DFT results

Pb2HfTiO6 in I4mm, No. 107 by DFT (r2SCAN) => electron density-of-states effective mass 2.4 m0, conduction band effective density of states Nc at room temperature 9.1e+19 cm^-3, gap to the next-higher conduction band 0.17 eV, hole effective mass mh* 0.58 m0, mh* (DOS) 1.0 m0, effective density of states at the valence band edge at room temperature 2.5e+19 cm^-3